Calculated properties

When the neutral Ge self-interstitial in Sn₂Ge₃ (No. 80) (30-atom cell) is calculated with r2SCAN, the largest atomic shift in the host crystal is 0.332 Å.

We ran optPBE-vdW on Ta4CoIr3Ge4 (R3m) (remark: doubtful: it includes the strain energy of another functional's geometry) and found that its formation enthalpy is -0.24 eV per atom.

When As replacing S in Ga₂S₂Te (No. 109) (1 in 12) is calculated with r2SCAN (remark: doubtful), the M_tot per cell is 0.333 μ_B and the largest local magnetic moment (spin contribution) is 0.075 μ_B.

When Mg₄IrRh₃ (10-10) (No. 166) (3.8 Å film) is calculated with optB88-vdW, the density of states N(E) averaged over approximately E_F ± 0.2 eV is 0.972 states/eV per atom.

When PbBiSbO₆ (No. 149) is calculated with r2SCAN, the electron effective mass m* is 0.46 m_0.

When La₂SSe₂ (No. 63) is calculated with Hartree-Fock, the optical transition energy (median) is 11.63 eV.

When the neutral S vacancy (4-fold site) in CdSn₂S₃ (No. 44) (30-atom cell, from the pure elements) is calculated with MACE-MPA-0 (machine-learned potential) (remark: doubtful: it includes the strain energy of another functional's geometry), the energy of formation is 1.86 eV.

When the neutral Ba vacancy (next to 2 Cu and 10 Ge) in Ba₂CuGe₃ (No. 69) (24-atom cell) is calculated with HSE12s, the density of states N(E) averaged over approximately E_F ± 0.4 eV is 0.346 states/eV per atom.

When InAlS₂ (No. 140) is calculated with PBEsol, the lowest zone-centre optic mode frequency (negative when imaginary) is 48.33 cm^-1.

When Ir₂Si (001) (No. 62) (15.3 Å film) is calculated with N12, the WF is 4.81 eV.

We ran PBEsol on CSi₄ (No. 44) and found that its formation enthalpy is 0.14 eV per atom.

When CoPt₂ (110) (No. 139) (7.6 Å film) is calculated with r2SCAN, the surface energy γ is 2.23 J/m2.

We ran MACE-MPA-0 (machine-learned potential) on a neutral In antisite on the Ir site in IrCuIn₄ (No. 69) (24-atom cell, from the pure elements) and found that its energy of formation is 1.52 eV.

When the neutral Zn self-interstitial in Zr₃PdAu₂Zn₃ (No. 189) (27-atom cell) is calculated with HSE06, the density of states N(E) averaged over approximately E_F ± 0.4 eV is 0.494 states/eV per atom.

We ran WC on the neutral In vacancy (site 3 of 3) in In₃Al₂P₄Sb (No. 8) (30-atom cell) and found that its computed energy of the lowest unoccupied state relative to the highest occupied state is 0.000 eV.

We ran MACE-MPA-0 (machine-learned potential) on the neutral O interstitial in HfZr₂C₂N (No. 156) (24-atom cell, from the pure elements) and found that its energy of formation is 0.16 eV.

We ran PBEsol+DMFT on TiNbPt₆ (No. 123) and found that its largest screened d-shell local moment in the paramagnetic phase is 0.286 μ_B, its max. instantaneous d moment is 1.721 μ_B and its m*/m_band is 1.163.

We ran LDA on the (001) surface of KAsF6 (C2/m) (4.2 Å film) (remark: doubtful: it includes the strain energy of another functional's geometry) and found that its surface energy γ is 0.10 J/m2.

When ZrNbAlC (11-20) (No. 164) (8.0 Å film) is calculated with PBEsol, the surface energy γ is 2.47 J/m2.

When In replacing Fe (15-fold site) in xifengite (Fe₅Si₃) (1 in 20) is calculated with HSEsol, the density of states N(E) averaged over approximately E_F ± 0.4 eV is 0.259 states/eV per atom, the spin polarization near E_F is -26.58 % and the largest local magnetic moment (spin contribution) is 2.666 μ_B.

When PtBiAs (No. 198) is calculated with sX-LDA, the computed bandgap is 0.00 eV.

When NaTmS₂ (No. 166) is calculated with MACE-MPA-0 (machine-learned potential), the formation enthalpy is -1.87 eV per atom.

When MgCdS₂ (No. 115) is calculated with PBEsol+D3(BJ), the Debye temperature from elastic constants is 251.0 K.

When PdSnSe₃ (No. 11) is calculated with r2SCAN+D3(BJ)-ATM, the formation enthalpy is -0.36 eV per atom.

When O substituting for N (site 4 of 4) in In2Ga3AlN6 (R3) (1 in 12) is calculated with HSE06 (remark: doubtful: it includes the strain energy of another functional's geometry), the energy of substitution is -1.04 eV.

When BaPbCu₂Te₄ (No. 74) is calculated with r2SCAN, the formation enthalpy is -0.64 eV per atom.

When the (100) surface of La2Sb (Pnma) (10.3 Å film) is calculated with r2SCAN, the density of states N(E) averaged over approximately E_F ± 0.2 eV is 1.111 states/eV per atom.

We ran MS-B86bl on V₃C₂Si (No. 194) and found that its density of states N(E) averaged over approximately E_F ± 0.4 eV is 0.669 states/eV per atom.

When the neutral As vacancy (site 2 of 2) in Ga₅N₂PAs₂ (No. 8) (30-atom cell) is calculated with r2SCAN+D3(BJ) (remark: doubtful: the moment doesn't fit the electron count, so bands are partly filled on this k-mesh), the M_tot per cell is 0.812 μ_B and the largest local magnetic moment (spin contribution) is 0.148 μ_B.

When the (010) surface of Cs2SrZn2S4 (C2/m) (4.1 Å film) is calculated with r2SCAN, the CBM depth below vacuum is 1.61 eV.

When the neutral Nb vacancy (next to 2 As and 4 P) in Nb₄AsP₃ (No. 7) (32-atom cell) is calculated with r2SCAN, the average nearest-neighbor outward relaxation at the defect site is -0.025 Å and the largest atomic shift in the host crystal is 0.110 Å.

We ran MACE-MPA-0 (machine-learned potential) on KPtO₆I (No. 149) and found that its lowest zone-centre optic mode frequency (negative when imaginary) is 93.26 cm^-1.